compound  symmetry  functional  result
orthorhombic AuThH(021) surface  Cmcm  DFT-r2SCAN  work function φ 3.9 eV
cubic Co2VTi3O  Fd-3m  DFT-PBEsol  incompressibility 214 GPa